DFT results

1. NiTa2O6 (P42/mnm): revPBE ε_inf 6.43
2. 3C-silicon carbide: revPBE ε_inf 7.03; vs experimental value: electronic permittivity = 6.52 (3C)